Task: estimate the BEEF-vdW, on RPBE's structures result for the (310) surface plane of palladium selenide (Pd$_{5}$Se$_{2}$) (space group C2/c) (slab: large).
Answer: adsorption energy of OOH by BEEF-vdW 4.133 eV